With r2SCAN meta-GGA, we obtain for N on O's site in hexagonal La2O3 (P-3m1) (net spin 0 μB at charge +7 and 1 μB at charge +6, in a metastable form at charge +6) (remark: it has rearranged away from the named sites; one charge is never the lowest (negative U); an unsure charge correction; the carrier changes its orbital on the way; such barriers missed their lab check, and real ones can be far lower) an activation barrier for capture of an electron at charge +7, Marcus model of 0.02 eV.
With HISS, we obtain for the In–Cr complex (In_Si–Cr_i) in silicon-I (M_tot = 4 μ_B at q = +1, M_tot = 5 μ_B at q = 0) (remark: the carrier changes its orbital on the way; such barriers missed their lab check, and real ones can be far lower) an activation barrier for capture of an electron at charge +1, Marcus model of 1.95 eV and a Marcus hole-capture barrier, q = 0 of 0.29 eV.
Calculations on the Al–vacancy complex (AlGa–VGa) in alpha-gallium nitride (M_tot = 2 μ_B at q = -1, M_tot = 1 μ_B at q = -2) with HISS (remark: such barriers missed their lab check, and real ones can be far lower) yield an activation barrier for capture of an electron at charge -1, Marcus model of 0.44 eV and a Marcus hole-capture barrier, q = -2 of 0.81 eV.
Calculations on Re on Al's site in wurtzite AlN (P63mc) (net spin 2 μB at charge +2 and 1 μB at charge +1) with r2SCAN meta-GGA (remark: such barriers missed their lab check, and real ones can be far lower) yield an activation barrier for capture of an electron at charge +2, Marcus model of 1.79 eV, a classical activation energy for hole capture at charge +1, from the CC diagram of 0.60 eV and a Marcus hole-capture barrier, q = +1 of 0.51 eV.
Calculations on Si-site Ni (NiSi) in sinoite (disilicon dinitride oxide) (M_tot = 4 μ_B at q = 0, M_tot = 3 μ_B at q = -1) with HISS (remark: the spin is unsure; such barriers missed their lab check, and real ones can be far lower) yield a Marcus hole-capture barrier, q = -1 of 0.08 eV.
Calculations on P-site Ge (GeP) in ZB indium phosphide (M_tot = 1 μ_B at q = 0, M_tot = 0 μ_B at q = -1) with HSE06 hybrid DFT (remark: from an extrapolated curve; such barriers missed their lab check, and real ones can be far lower) yield an activation barrier for capture of an electron at charge 0, Marcus model of 1.09 eV, a classical activation energy for hole capture at charge -1, from the CC diagram of 0.04 eV and a Marcus hole-capture barrier, q = -1 of 0.01 eV.
With r2SCAN meta-GGA, we obtain for a Ga interstitial (Ga_i) in zinc-blende gallium phosphide (No. 216) (M_tot = 1 μ_B at q = 0, M_tot = 0 μ_B at q = -1) (remark: one charge is never the lowest (negative U); such barriers missed their lab check, and real ones can be far lower) an activation barrier for capture of an electron at charge 0, Marcus model of 0.07 eV.
With DD-r2SCAN, we obtain for the Al–Al complex (AlSi–AlSi) in 4H-silicon carbide (kk configuration on Si sites, total magnetic moment 2 μ_B for q = 0 and 1 μ_B for q = -1, metastable configuration for q = -1) (remark: the spin is unsure; such barriers missed their lab check, and real ones can be far lower) a Marcus hole-capture barrier, q = -1 of 0.02 eV.
With DD-r2SCAN, we obtain for Zn-site vanadium in wurtzite zinc oxide (M_tot = 1 μ_B at q = +2, M_tot = 2 μ_B at q = +1) (remark: such barriers missed their lab check, and real ones can be far lower) an activation barrier for capture of an electron at charge +2, Marcus model of 0.07 eV, a classical activation energy for hole capture at charge +1, from the CC diagram of 0.04 eV and a Marcus hole-capture barrier, q = +1 of 0.03 eV.
With HISS, we obtain for a vacancy of Ga next to interstitial H in beta-Ga2O3 (C2/m) (on the Ga site with 4 O neighbours at a mean 1.84 Å, net spin 2 μB at charge +2 and 1 μB at charge +1) (remark: the same atoms are lower as another defect; the carrier changes its orbital on the way; one vibration describes it poorly; the host also self-traps holes; such barriers missed their lab check, and real ones can be far lower) a Marcus hole-capture barrier, q = +1 of 0.04 eV.
With r2SCAN meta-GGA, we obtain for O-site N (NO) in ordered Hf0.5Zr0.5O2 (No. 7) (2Hf+1Zr-coordinated O site (mean 2.11 Å), net spin polarization 1 μB in the 0 charge state and 0 μB in the -1 charge state, -1 state taken in its metastable configuration) (remark: one charge is never the lowest (negative U); the host also self-traps holes; such barriers missed their lab check, and real ones can be far lower) a Marcus hole-capture barrier, q = -1 of 0.04 eV.
With HSE06 hybrid DFT, we obtain for the Sn–vacancy complex (SnGa–VAs) in cubic gallium arsenide (M_tot = 0 μ_B at q = +2, M_tot = 1 μ_B at q = +1) (remark: one charge is never the lowest (negative U); the carrier changes its orbital on the way; such barriers missed their lab check, and real ones can be far lower) an activation barrier for capture of an electron at charge +2, Marcus model of 0.03 eV, a classical activation energy for hole capture at charge +1, from the CC diagram of 0.30 eV and a Marcus hole-capture barrier, q = +1 of 0.06 eV.
With r2SCAN meta-GGA, we obtain for In-site Co (CoIn) in bixbyite indium oxide (No. 206) (In site in a shell of 6 O, mean radius 2.18 Å, charge states +1 and 0 with net moments of 3 μB and 4 μB respectively, the +1 state being metastable) (remark: a lower electronic state was found; the spin is unsure; such barriers missed their lab check, and real ones can be far lower) an activation barrier for capture of an electron at charge +1, Marcus model of 0.02 eV.
Calculations on Ge-site Al (AlGe) in α-quartz germanium dioxide (No. 152) (total magnetic moment 2 μB for q = +1 and 1 μB for q = 0, metastable configuration at q = +1) with DD-r2SCAN (remark: such barriers missed their lab check, and real ones can be far lower) yield a Marcus hole-capture barrier, q = 0 of 0.01 eV.
With HISS, we obtain for F on O's site next to a vacancy of O in alpha-quartz SiO2 (P3221) (net spin 0 μB at charge +1 and 1 μB at charge 0) (remark: one vibration describes it poorly; such barriers missed their lab check, and real ones can be far lower) an activation barrier for capture of an electron at charge +1, Marcus model of 0.06 eV and a Marcus hole-capture barrier, q = 0 of 1.23 eV.
Calculations on Mg-site Zr (ZrMg) in magnesium oxide (No. 225) (M_tot = 1 μ_B at q = +1, M_tot = 2 μ_B at q = 0) with DD-r2SCAN (remark: the carrier changes its orbital on the way; such barriers missed their lab check, and real ones can be far lower) yield an activation barrier for capture of an electron at charge +1, Marcus model of 0.02 eV.
Calculations on Zr-site La (LaZr) in zircon (ZrSiO4) (M_tot = 1 μ_B at q = 0, M_tot = 0 μ_B at q = -1) with HISS (remark: the carrier changes its orbital on the way; such barriers missed their lab check, and real ones can be far lower) yield a Marcus hole-capture barrier, q = -1 of 0.04 eV.
Calculations on B-site Mg (MgB) in c-boron nitride (M_tot = 2 μ_B at q = +1, M_tot = 1 μ_B at q = 0) with HSE06 hybrid DFT (remark: the carrier changes its orbital on the way; from an extrapolated curve; such barriers missed their lab check, and real ones can be far lower) yield a Marcus hole-capture barrier, q = 0 of 0.05 eV.
Calculations on the C–vacancy complex (CSi–VN) in β-silicon nitride (on N bonded to 3 Si at 1.73 Å on average, magnetization 1 μB per cell at charge +2 and 0 μB per cell at charge +1) with HSE06 hybrid DFT (remark: one charge is never the lowest (negative U); from an extrapolated curve; such barriers missed their lab check, and real ones can be far lower) yield an activation barrier for capture of an electron at charge +2, Marcus model of 2.43 eV and a Marcus hole-capture barrier, q = +1 of 0.22 eV.
With DD-r2SCAN, we obtain for Zr-site Ba (BaZr) in monoclinic zirconia (No. 14) (M_tot = 1 μ_B at q = -1, M_tot = 0 μ_B at q = -2) (remark: one charge is never the lowest (negative U); the host also self-traps holes; such barriers missed their lab check, and real ones can be far lower) a Marcus hole-capture barrier, q = -2 of 0.03 eV.
Calculations on the Mg–Ti complex (MgHf–TiHf) in monoclinic hafnium oxide (M_tot = 0 μ_B at q = -2, M_tot = 1 μ_B at q = -3) with r2SCAN meta-GGA (remark: the pair isn't bound at some charges; the host also self-traps holes; such barriers missed their lab check, and real ones can be far lower) yield a Marcus hole-capture barrier, q = -3 of 2.50 eV.